DFT results

When gaseous SnCl2(OH2) (name: aquadichlorotin) is calculated with PBE0-D3(BJ)//ωB97X-D3(BJ) (remark: not checked against measurements), the vertical ionization energy is 9.61 eV, the adiabatic ionization energy is 9.05 eV, the vertical electron affinity is 0.34 eV, the adiabatic electron affinity (the anion is in loosely held pieces) is 1.43 eV and the anion vertical detachment energy (the anion is in loosely held pieces) is 2.13 eV. When a T-phase (P42/nmc) ZrO2 (112) film with 8 layers of metal ions and vacuum on both sides (clean surfaces, biaxial strain ε = +1.5%, indices of the 3.6 × 3.6 × 5.2 Å bulk cell) is calculated with HSE06 on r²SCAN+rVV10 geometries (remark: not checked against measurements; it may have no barrier to the lower form; only metastable), the surface energy (mean of both faces, relative to the equally strained crystal) is 1.54 J/m², the energy relative to the bulk monoclinic (P21/c) phase without strain is 570.1 meV per cation and the magnitude of the difference between its faces' vacuum levels is 0.00 eV.